Simulation summary

[GW (G₀W₀@PBE)] Zn2SeS in P-4m2, +2% biaxial strain in the (001) plane, other dimensions held: theoretical minimum direct band gap = 2.480 eV
[DFT-LDA] ordered Sn0.25Ge0.25Si0.5O2 in Imm2, +1% biaxial strain in the (010) plane: conduction-band effective mass = 0.30 m_0
[GGA-PBE] tausonite (SrTiO3), +1.5% uniaxial strain along [111]: a-axis lattice constant = 3.943 Å, ρ_calc = 4.971 g cm⁻³, ⟨d_NN⟩ = 2.131 Å, shortest O nearest-neighbour distance = 1.972 Å, distance from oxygen to the furthest atom in its first coordination sphere = 1.972 Å, average transverse strain = -0.342 % [observed: unstrained SrTiO3 (Pm-3m): density = 5.12 g/cm³ (293 K); unstrained SrTiO3 (cubic perovskite, Pm-3m): a = 3.905 Å (bulk)]
[MEAM (force field)] intermetallic CrFe2CoNi8 in P4/mmm: cell volume per atom = 11 Å³ per atom
[GGA-PBEsol] indium niobium sulfide InNbS4 in Cmmm, at 4 GPa: cell volume per atom = 21 Å³ per atom
[r²SCAN] half-Heusler MnPtSn: magnetic moment per atom = 1.3 μ_B/atom [observed: saturation moment per atom = 1.17 μB (C1b)]
[GGA-PBEsol] Pt3PdGeSi3 in Pm, +1% uniaxial strain along [010]: cell volume per atom = 15 Å³ per atom
[GGA-PBEsol] CaHfAl5Sb5 in Cm, +0.5% biaxial strain in the (010) plane: electronic density of states near the Fermi level (within about 0.4 eV) = 0.431 states/eV per atom, energy relative to the unstrained structure = 0.185 meV/atom, average in-plane stress (σ_xx + σ_yy)/2 (tensile > 0) = 0.364 GPa